Calculated properties

Calculations on interstitial Cl atom in a symmetric Ru(0001)/amorphous Al2O3/Ru(0001) structure (d = 2.0 Å from the electrode's outermost plane, interface 1, 10.5×10¹³ cm^-2) with LAK (remark: one site in one model; only its sign was checked against measurements) yield a shift in electron barrier height (positive if the EWF increases) of 0.01 eV.